DFT results

baddeleyite (zirconium(IV) oxide), Ge_Zr–N_O pair, charge 0, spin 1/2, on the O site with 3 Zr at a mean 2.09 Å, about C1 symmetry, nucleus: Zr with 6 O at 2.03 to 2.27 Å and 1 N at 2.28 Å, 2.28 Å from the atom with the most spin by HSE06 (remark: this charge is never the stable one; the isotropic part is numerically unsure by about 3 MHz; the isotropic part lacks core polarization) -> isotropic ⁹¹Zr hyperfine coupling a 14.2 MHz
HfZrO₄ (hafnium zirconate) (Pc), Sc_Hf–Si_Hf pair, polar orthorhombic phase, Hf and Zr in alternate (001) planes, charge 0, spin 1/2, about C1 symmetry, nucleus: Zr with 7 O at 2.01 to 2.50 Å, 2.5 Å from the atom with the most spin by PBEsol on HSE06 geometries (remark: a lower, rearranged state exists; the isotropic part is numerically unsure by about 3 MHz; the isotropic part lacks core polarization) -> isotropic ⁹¹Zr hyperfine coupling a 1.99 MHz